DFT results

Within optB88-vdW, W2Mo3S3Se7 [Cm] (remark: doubtful: it includes the strain energy of another functional's geometry) is found to have a formation energy from the elements of -0.73 eV/atom.

Ta2WCo9 [R3m] was studied in DFT-PBEsol, where its formation energy from the elements equals -0.23 eV/atom.

Within DFT-PBE, titania-II is found to have a formation energy from the elements of -3.04 eV/atom. In experiments on TiO2 (phase not stated), the formation enthalpy is -939.7 kJ/mol (298.15 K).

Ta4NbWCN5 [Pm] was studied in DFT-PBEsol, where its formation energy from the elements equals -1.31 eV/atom.

Within DFT-PBE, TaWMoAs2P [Cm] is found to have a formation energy from the elements of -0.32 eV/atom.

Hf2Ga [I4/mcm] was studied in DFT-PBE (remark: doubtful: it includes the strain energy of another functional's geometry), where its formation energy from the elements equals -0.38 eV/atom.

NbMo3Se8 [Pmm2] was studied in rSCAN (remark: doubtful: it includes the strain energy of another functional's geometry), where its formation energy from the elements equals -0.81 eV/atom.

Within vdW-DF-cx, Ti3NbN4 [Cmmm] (remark: doubtful: it includes the strain energy of another functional's geometry) is found to have a formation energy from the elements of -2.02 eV/atom.

Within DFT (LDA), Ge7C [P-43m] is found to have a formation energy from the elements of 0.31 eV/atom.

Within DFT-PBE, ScInGaAlSe6 [R3] (remark: doubtful: it includes the strain energy of another functional's geometry) is found to have a formation energy from the elements of -0.80 eV/atom.

Within PBE+D3(BJ), arsenic(III) oxide (As2O3) [Fdd2] is found to have a formation energy from the elements of -1.19 eV/atom. In experiments on As2O3 (phase not stated), the formation enthalpy is -157 kcal/mol (298 K).

WReCo2P2 [Pmn21] was studied in DFT-PBE, where its formation energy from the elements equals -0.39 eV/atom.